Simulation summary

| formula | case | method | result |
|---|---|---|---|
| the reactant complex of the gas-phase ligand exchange Ti(CH3)CpCl2 + Al(CH3)3 → Ti(CH3)2CpCl + Al(CH3)2Cl | singlet | ωB97X-D3(BJ) | Ti-Cl distance (bond that the reaction breaks) 2.28 Å; Ti-Cl Mayer bond order (bond that the reaction breaks) 0.87; Al-C distance (bond that the reaction breaks) 1.97 Å; Al-C Mayer bond order (bond that the reaction breaks) 1.04; Ti-C distance (bond that the reaction forms) 4.23 Å; Ti-C Mayer bond order (bond that the reaction forms) 0.00 |
| transition state of the gas-phase abstraction Ti(N(CH3)2)2Cl2 + CH3 → Ti(N(CH3)2)2Cl + CH3Cl | doublet path | ωB97X-D3(BJ) | Ti-Cl distance (breaking bond) 2.25 Å; Ti-Cl Mayer bond order (breaking bond) 0.87; C-Cl distance (forming bond) 2.18 Å; C-Cl Mayer bond order (forming bond) 0.43 |